WPt5 (space group P-62m), +1% uniaxial strain along [1-100] by EAM (force field) => lowest optical phonon frequency at Γ (imaginary shown as negative) 49.44 1/cm
rock-salt TiN by r2SCAN => a 4.240 Å, D_calc 5.392 g cm⁻³, mean nearest-neighbor separation 2.120 Å, minimum pair distance r_min around Ti sites 2.120 Å [measured: a = 4.249 Å, density 5.4 g/cm³ (cubic (fcc))]
monoclinic Y2O3 (space group C2/m), +1.5% uniaxial strain along [100] by PBEsol => energy difference ΔE with respect to the unstrained lattice 1.230 meV/atom, σ_uniaxial (tensile > 0) 1.966 GPa
orthorhombic ordered Cd0.75Hg0.25S0.25Se0.25Te0.5 (space group Amm2, #38) by r2SCAN => atomic volume 31 Å^3/atom
tetragonal ZnPd5Ti (space group P4/mmm, #123) by PBEsol => atomic volume 15 Å^3/atom
monoclinic ordered Ta0.5Nb2.5N5 (space group Cm, #8) by PET-OMat-S (machine-learned potential) => bulk modulus B_0 210 GPa
trigonal B4N2PAs (space group P3m1, #156) by r2SCAN => electronic density of states near the Fermi level (within about 0.2 eV) 0.041 states/eV per atom
Nb4CuAl (space group I422) by r2SCAN => atomic volume 17 Å^3/atom